Simulation summary

a-Si$_3$N$_4$ with 4.3 NH$_2$/nm² and 4.3 NH/nm², reaction N-[C3H7Cl2Si]* + HfCl4 → N-HfCl3* + [C3H7Cl2Si]Cl at a full inhibitor layer of trichloro(propyl)silane (bound by Si(nPr)Cl3 + H* → SiC3H7Cl2* + HCl; 2.6 per nm²), less one molecule per cell,, 1.16 nm² of surface per supercell / r2SCAN+rVV10 (remark: an unconfirmed saddle; one patch of a glass that a learned potential made; the slab has a lower form) / Bader charge on the reacting N atom in the transition state: -2.19 e / Bader charge on the reacting Si atom in the transition state: 2.89 e / Bader charge on the reacting Hf atom in the transition state: 2.50 e / Bader charge on the reacting Cl atom in the transition state: -0.77 e